As measured, unstrained Mn3Ge (hexagonal, P63/mmc) has an ordered moment of 2 μB (for Mn, neutron diffraction). hexagonal Mn3Ge [P6_3/mmc, No. 194] (biaxially strained by +0.8% in the (0001) plane) was studied in r2SCAN, where its density of states within about 0.2 eV of the Fermi level equals 0.736 states/eV per atom, its spin polarisation near the Fermi level equals -32.13 %, its largest spin moment on one atom equals 3.618 μB, its energy relative to the unstrained cell equals 0.932 meV/atom and its mean in-plane stress, positive in tension equals 1.070 GPa.

Within r2SCAN, Ni3Ge [P6_3/mmc, No. 194] (uniaxially strained by +1.2% along [1-100]) is found to have a density of states within about 0.2 eV of the Fermi level of 0.653 states/eV per atom, an energy relative to the unstrained cell of 1.137 meV/atom and a uniaxial stress, positive in tension of 2.802 GPa.

Within r2SCAN, HfSi4C3Ge2 [Cm, No. 8] is found to have a density of states within about 0.2 eV of the Fermi level of 0.167 states/eV per atom.

Within r2SCAN, W3Fe5 [P4/mmm] is found to have a density of states within about 0.2 eV of the Fermi level of 0.515 states/eV per atom, a spin polarisation near the Fermi level of 14.99 % and a largest spin moment on one atom of 2.471 μB.

tetra-auricupride (AuCu) (+2% [110] uniaxial strain, lateral dimensions fixed) was studied in PBEsol, where its density of states within about 0.2 eV of the Fermi level equals 0.300 states/eV per atom, its mean Fermi velocity equals 9.273 10⁵ m/s, its energy relative to the unstrained cell equals 3.334 meV/atom and its uniaxial stress, positive in tension equals 3.986 GPa.

Within MS2, Sn2P2TeSe [Imm2, No. 44] is found to have a density of states within about 0.2 eV of the Fermi level of 0.422 states/eV per atom.

YRhIn2 [Cmcm, No. 63] (biaxially strained by +1.6% in the (100) plane) was studied in r2SCAN, where its density of states within about 0.2 eV of the Fermi level equals 0.557 states/eV per atom, its energy relative to the unstrained cell equals 3.008 meV/atom and its mean in-plane stress, positive in tension equals 1.129 GPa.

Within r2SCAN, BaCaSnBi [Pmmm, No. 47] is found to have a density of states within about 0.2 eV of the Fermi level of 0.469 states/eV per atom and a mean Fermi velocity of 8.116 10⁵ m/s.

InB3Sb2As2 [R3m, No. 160] was studied in HSE06, where its density of states within about 0.2 eV of the Fermi level equals 0.035 states/eV per atom.

Within r2SCAN, HfZrTa2Ge2 [I4mm, No. 107] (uniaxially strained by +1% along [110]) is found to have a density of states within about 0.2 eV of the Fermi level of 0.404 states/eV per atom, an energy relative to the unstrained cell of 1.897 meV/atom and a uniaxial stress, positive in tension of 3.148 GPa.

Within HSE06, Ba4N3F [Pm-3m, No. 221] is found to have a density of states within about 0.2 eV of the Fermi level of 0.960 states/eV per atom.

Within LDA, ScPd2InGa2 [P-3m1, No. 164] is found to have a density of states within about 0.2 eV of the Fermi level of 0.504 states/eV per atom.

tantalum diselenide [R-3m, No. 166] ([1-100], [11-20] shear strain component = +2.25%) was studied in HSE06+D3(BJ), where its density of states within about 0.2 eV of the Fermi level equals 0.415 states/eV per atom, its mean Fermi velocity equals 6.495 10⁵ m/s, its energy relative to the unstrained cell equals 2.110 meV/atom and its shear stress equals 1.478 GPa.

Within HSE06, Hf2AlB6 [P6/mmm] is found to have a density of states within about 0.2 eV of the Fermi level of 0.120 states/eV per atom, a shear modulus (Hill average) of 200.5 GPa, a Young's modulus (Hill average) of 471.3 GPa, an elastic constant C11 of 567.9 GPa, an elastic constant C12 of 103.0 GPa and an elastic constant C13 of 117.4 GPa.

Within HSE12s, YTaGa [P4/nmm, No. 129] (keeping the ScTaGa lattice) is found to have a density of states within about 0.2 eV of the Fermi level of 0.508 states/eV per atom.

Cd2LaZn3 [P6/mmm] was studied in r2SCAN, where its density of states within about 0.2 eV of the Fermi level equals 0.377 states/eV per atom, its Drude plasma energy (mean over directions) equals 4.169 eV, its Drude plasma energy (in the basal plane) equals 3.822 eV, its Drude plasma energy (along c) equals 4.789 eV, its resistivity times mean free path, ρλ (mean over directions) equals 18.66 10⁻¹⁶ Ω m² and its resistivity times mean free path, ρλ (in the basal plane) equals 21.05 10⁻¹⁶ Ω m².